Calculated properties

## S substituting for Ir at the metastable form of the coincidence interface of IrAl(110) with O-terminated α-quartz SiO2(0001), substituting for Ir 1.0 Å from the interface plane, one solute atom per 1.27 nm², matched at 10:6 surface cells, rotated by 0°, SiO2 strained by 1.4% and -0.6%
r2SCAN results
remark: not checked against measurements; an idealized interface, with no sites tried inside the SiO2; the partner has distorted; the clean interface may be only metastable; the host has moments that may be an artifact; the solute relaxes over 1 Å off that site
segregation energy from a substitutional site in bulk IrAl (negative if bound): -3.98 eV

## IrAl (CsCl prototype), Σ5 (310)[001] symmetric tilt GB, Sn on Ir site, Ir substitutional site, 1.3 Å off the boundary plane, 1 solute/0.85 nm²
r2SCAN results
remark: not checked against measurements
segregation energy from a substitutional site in bulk IrAl (negative if bound): -2.91 eV